{"formula": "amorphous InGaZnO4", "case": "Ga atom (bonded to 5 O; to 4 O without the defect; 3.22 Å from the defect) at an O vacancy holding one H (charge +1; as H on metal; the missing O was bonded to 2 Ga and 2 Zn; nearest metals Zn at 1.7 Å, Ga at 1.7 Å, Ga at 2.3 Å, Zn at 2.6 Å and Zn at 3.6 Å)", "xc": "HSE06 on r²SCAN geometries", "remark": "such values missed their lab check; a learned potential made the glass", "⁷¹Ga QCC (C_Q) [MHz]": 30.8}